Crystal & Space group & Functional & Result \\
\hline
MnPd6Bi & #123 & DFT (r2SCAN) & modulus of rigidity 45 GPa; Young's modulus 124 GPa \\
Y2CSe & #194 & DFT (r2SCAN) & computed band-gap energy 0.22 eV \\
Ag2BeSnS4 & #82 & r2SCAN+rVV10 & formation enthalpy -0.54 eV/atom \\
matlockite-type SrClF & P4/nmm & DFT (r2SCAN) & crystallographic density D_x 3.97 g/cm^3; energy relative to competing phases -57 meV atom⁻¹; E_coh per atom 4.93 eV/atom \\